DFT (r2SCAN) predicts that Nb5MoC6 (space group Pmma) has a bulk modulus K of 316 GPa.
DFT (r2SCAN) gives TiHf<sub>2</sub>O<sub>6</sub> (space group P-1, no. 2) a bulk modulus K of 180 GPa.
DFT (r2SCAN) predicts that Ba<sub>5</sub>Zn<sub>2</sub>B<sub>4</sub>O<sub>12</sub>F<sub>2</sub> (space group C2/c, no. 15) has a bulk modulus K of 70 GPa.
r²SCAN+rVV10 gives AlGeAsO<sub>6</sub> (space group Pmn2<sub>1</sub>, no. 31) a bulk modulus K of 220 GPa.
DFT (r2SCAN) gives Hf<sub>2</sub>Sc<sub>2</sub>Ba<sub>4</sub>O<sub>11</sub> (space group I4/mmm, no. 139) a bulk modulus K of 139 GPa.
DFT (r2SCAN) predicts that Cs<sub>3</sub>Bi<sub>2</sub>P<sub>3</sub>O<sub>12</sub> (space group C2/c, no. 15) has a bulk modulus K of 37 GPa.
DFT (r2SCAN) predicts that NbSc<sub>4</sub>Sr<sub>2</sub>Ba<sub>3</sub>O<sub>13</sub> (space group P2/m, no. 10) has a bulk modulus K of 122 GPa.
DFT (r2SCAN) gives OsGdSr<sub>2</sub>O<sub>6</sub> (space group C2/m, no. 12) a bulk modulus K of 148 GPa.